When P incorporated on the C sublattice paired with Ti incorporated on the Si sublattice in 4H-silicon carbide in #186 (4H polytype, charge 0, spin 1/2, on the quasi-cubic site of C and the quasi-cubic site of Si, about Cs symmetry, nucleus: C with 3 Si at 1.83 to 1.86 Å and 1 Ti at 1.97 Å, 1.97 Å from the atom with the most spin) is calculated with DD-PBE0 on HSE06 geometries (remark: not fully relaxed), the ¹³C isotropic hyperfine parameter a_iso is -8.36 MHz, the dipolar ¹³C hyperfine coupling constant T (A∥ = a_iso + 2T) is 0.73 MHz and the Voronoi spin population of the atom is -0.007 electrons. When a substitutional Zn dopant in cubic diamond (carbon) (charge 0, spin 1, about C2v symmetry, nucleus: C with 4 C at 1.53 to 1.55 Å, 2.34 Å from the atom with the most spin, mean of 6 alike) is calculated with DD-PBE0 on HSE06 geometries, the ¹³C isotropic hyperfine parameter a_iso is 12.9 MHz, the dipolar ¹³C hyperfine coupling constant T (A∥ = a_iso + 2T) is 2.64 MHz and the Voronoi spin population of the atom is 0.038 electrons.